First-principles data

Ir3Sn4I2 (space group P-3m1) / r2SCAN meta-GGA / V/N 26.0 A^3/atom
Ba2Zr3Ir7Pt2Al5 (space group Amm2) / r2SCAN meta-GGA / V/N 18.3 A^3/atom
Rb4Y2CdHfO8(11-24) surface (space group P312) / r2SCAN+rVV10 (remark: about 0.5 eV less on a face of like energy; a learned potential puts a cut that couldn't be used 0.16 J/m² lower) / semilocal EA 0.98 eV / E_vac − E_VBM (semilocal DFT) 4.73 eV
SnSiO2F4 (space group P-1) / HSE06 hybrid DFT / calculated minimum vertical gap between the valence and conduction bands 5.51 eV / calculated E_g^SOC 5.44 eV
MnCo6Ni6B(0001) surface (space group R-3) / r2SCAN meta-GGA / surface formation energy 2.20 J m⁻²
Sb2AsSe2 (space group C2/m) / r2SCAN+D4 / net magnetization 0.00 μB per atom
Fe7Ga(112) surface (space group I4/mmm) / r2SCAN meta-GGA / surface formation energy 2.32 J m⁻²
HfCu3 (space group P6_3/mmc) / r2SCAN meta-GGA / net magnetization 0.00 μB per atom